DFT results

GeMn<sub>2</sub>Se<sub>4</sub>(101) slab in #121, 5.1 Å slab
functional: HSE06 hybrid DFT
remark: not the ground state; doubtful: this k-mesh is coarse for a metal
EA: 4.14 eV

InNSc<sub>2</sub>Y in #123, Y<sub>Sc</sub><sup>×</sup>, 30-site supercell, all Δμ = 0 relative to the elemental phases
functional: r2SCAN meta-GGA
formation energy E<sub>f</sub>: 0.26 eV

SiSnTe<sub>3</sub> in #162
functional: rev-vdW-DF2
V/N: 31.2 Å^3/atom

AlBiO<sub>3</sub>(001) slab in #54, 9.8 Å slab
functional: WC
calculated bandgap: 1.78 eV

In<sub>2</sub>Se<sub>6</sub>Ti<sub>3</sub>(010) slab in #12, 16.0 Å slab
functional: DFT (PBEsol)
vacuum work function: 4.28 eV

C<sub>2</sub>GeSiTa<sub>4</sub> in #187, Va<sub>C</sub><sup>×</sup>, 32-site supercell, all Δμ = 0 relative to the elemental phases
functional: HSE06 hybrid DFT
remark: doubtful: it includes the strain energy of another functional's geometry
formation energy E<sub>f</sub>: 2.33 eV

CaLa<sub>2</sub>Mg(110) slab in #123, 14.1 Å slab
functional: r2SCAN meta-GGA
mean nearest-neighbour (NN) spacing: 3.413 Å
separation of the film's two opposite outermost atomic planes: 11.72 Å
shortest nearest-neighbor distance: 3.086 Å

MgO<sub>8</sub>Sn<sub>3</sub>Zn in #8, Va<sub>O</sub><sup>×</sup> (site 1 of 6), supercell size: 26 atoms
functional: r2SCAN meta-GGA
average displacement of first-nearest-neighbor atoms away from the defect site: 0.030 Å
max. displacement of host atoms: 0.305 Å